DFT (PBE) gives HfZr4O10 [R-3m] (at 3 GPa) a V/N of 11.0 Å³ per atom.
Stillinger-Weber (force field) gives Zn2SeTe [R3m] (uniaxial strain ∥ [0001]: +2%) a minimum optical phonon frequency ω_min at the Γ point (imaginary modes negative) of 75.81 1/cm.
HSE06@PBE predicts that K3TaNb2O9 [P4mm] (uniaxial strain ∥ [110]: +1%) has a theoretical E_g of 3.42 eV.
r2SCAN meta-GGA predicts that PbSn4Se5 [I4/mmm] (under biaxial strain of +2.4% in the (001) plane) has a V/N of 28.9 Å³ per atom.